Computed values

tetragonal Bi2Nb2O9Pb; r2SCAN + SOC; valence spin splitting: 0.00 meV; valence spin splitting coefficient α: 0.00 eV Å; conduction spin splitting: 0.00 meV; conduction spin splitting coefficient α: 0.00 eV Å
AgCuTiTe3 (C2/m); r2SCAN+rVV10; mean Bader basin volume (Ag): 21.5 Å³; mean Bader basin volume (Cu): 14.8 Å³; mean Bader basin volume (Ti): 11.3 Å³; mean Bader basin volume (Te): 33.2 Å³
La3BiSe6 (Cmc21); r2SCAN+rVV10 shifted to the HSE06 gap; refractive index at 589 nm (along a): 3.02; refractive index at 589 nm (along b): 3.46; refractive index at 589 nm (along c): 3.46
BaAu3 (Pmmm); r²SCAN; mean Bader basin volume (Ba): 26.3 Å³; mean Bader basin volume (Au): 28.4 Å³
InMg2Pd4Sb (#166); r²SCAN; states at the Fermi level: 0.33 per eV per atom
CuMgZr (#107); r²SCAN; reflectance (450 nm): 53 %; reflectance (550 nm): 44 %; reflectance (633 nm): 47 %; reflectance (650 nm): 47 %
As2CaCe (#166); r2SCAN+rVV10; mean Bader charge (Ca): 1.44 e; mean Bader charge (Ce): 1.66 e; mean Bader charge (As): -1.55 e
Mn2NbGa (P4/mmm); r²SCAN; electrons per atom (filled shells, Mn 3d): 5.7; band centre from the Fermi level (filled shells, Mn 3d): -2.62 eV; electrons per atom (filled shells, Nb 4d): 4.4; band centre from the Fermi level (filled shells, Nb 4d): -2.51 eV; electrons per atom (filled shells, Ga 4s): 1.2; band centre from the Fermi level (filled shells, Ga 4s): -7.29 eV
BiFeNi2O6 (#146); r2SCAN+U; electron mass (in the ab plane): 0.39 m_e; electron mass (along c): 0.38 m_e
LiCa2BiSe4 (P2/m); r2SCAN+rVV10; mean Bader charge (Li): 0.91 e; mean Bader charge (Ca): 1.49 e; mean Bader charge (Bi): 1.24 e; mean Bader charge (Se): -1.28 e
BaF5Ni (#71); r2SCAN+U; mean electron effective mass: 7.40 m_e
Tl (Fm-3m); r²SCAN; states at the Fermi level per eV per atom of its element (Tl 6s): 0.11; states at the Fermi level per eV per atom of its element (Tl 6p): 0.47
AgSb2Sr (#129); r2SCAN+rVV10; reflectance (450 nm): 22 %; reflectance (550 nm): 45 %; reflectance (633 nm): 63 %; reflectance (650 nm): 64 %
LaPdSc (#129); r²SCAN; mean Bader basin volume (La): 27.9 Å³; mean Bader basin volume (Sc): 12.7 Å³; mean Bader basin volume (Pd): 35.0 Å³
Ca2Ir2Ga3Al (Cm); r²SCAN; width of hyperbolic range: 0.00 eV; mean interband ε2 from 800 to 2500 nm: 27
Al2NiSe4 (#166); r²SCAN; mean spins with what they induce (Ni): 1.88 μB
Cr3InNi12 (#123); r²SCAN; resistivity times mean free path along worst axis: 26.7 ×10⁻¹⁶ Ω m²; spin polarisation of current: 13 %
Ba3Fe2O9Ti (#186); r2SCAN+U shifted to the HSE06 gap; refractive index at 589 nm (across c): 3.40; refractive index at 589 nm (along c): 3.09
IrMnPtTa (#47); r²SCAN; interband ε2 (3 eV): 25; interband ε2 (5 eV): 11
MnO6V2 (#162); r2SCAN+U; largest spin moment within a sphere: 4.06 μB
Ru2Zn3 (#213); r²SCAN; unscreened plasma energy of free electrons: 2.46 eV; lowest plasmon: 14.73 eV; sunlight absorbed by an opaque piece: 42 %; daylight through a 10 nm film: 16 %; mean interband ε2 from 800 to 2500 nm: 36
GaLa4Rh (#15); r²SCAN; volume: 29.6 Å³/atom
InPd3Sb4Sr2 (#115); r2SCAN+rVV10; states at the Fermi level: 0.35 per eV per atom
CoMn2NZn (#123); r²SCAN; field gradient Vzz (N): 0.04 ×10²¹ V/m²; field gradient's asymmetry (N): 0.00; quadrupole coupling size (N): 0.022 MHz; highest NQR line (N): 0.017 MHz
B2CoY (#62); r²SCAN; distance to the next valence band of its spin: 0.15 eV
Rb3K2TlF6 (C2/m); HSE; calculated band gap: 5.45 eV
SrPt3Si2 (P63/mmc); r²SCAN; states at the Fermi level per eV per atom of its element (Sr 4d): 0.42; states at the Fermi level per eV per atom of its element (Pt 5d): 0.26; states at the Fermi level per eV per atom of its element (Si 3p): 0.36
Mg8Pt2Ag (Imm2); r²SCAN; wavelength (dip in reflectance): 660 nm; reflectance (dip in reflectance): 71 %
ordered Sr0.5Ca0.5PtGa2 (#38); r²SCAN; quadrupole coupling size (Ca): 3.12 MHz; highest NQR line (Ca): 0.605 MHz
AlBaIn (#62); r²SCAN; interband ε2 (0.5 eV): 25; interband ε2 (0.75 eV): 21; interband ε2 (1 eV): 19; interband ε2 (1.25 eV): 28; interband ε2 (1.5 eV): 31; interband ε2 (2 eV): 29
Au2Pd8Se (#44); r²SCAN; volume: 16.2 Å³/atom
BaCaLa2Rh (P4/mmm); r²SCAN; field gradient Vzz (Rh): -17.6 ×10²¹ V/m²; field gradient's asymmetry (Rh): 0.00